Computed values

InSbAl2As4 (Pm)
functional: PET-MAD-S 1.6 (machine-learned potential)
lowest ω_opt(Γ) (< 0 if imaginary): 53.42 cm^-1

hexagonal Br3La, -2.4% biaxial strain in the (0001) plane
functional: PBEsol
lowest ω_opt(Γ) (< 0 if imaginary): 73.36 cm^-1
ε∞ (isotropic average): 4.748
directionally averaged long-wavelength refractive index: 2.179
Δn (ne − no): 0.097
experiment: Br3La (P63/m): refractive index 2.05 (Ce-doped)

O2Rb2Sn (P212121), -1% biaxial strain in the (001) plane
functional: PBE
lowest ω_opt(Γ) (< 0 if imaginary): 28.34 cm^-1

CrMoN2 (P4/mmm)
functional: SevenNet-l3i5 (machine-learned potential)
lowest ω_opt(Γ) (< 0 if imaginary): -317.7 cm^-1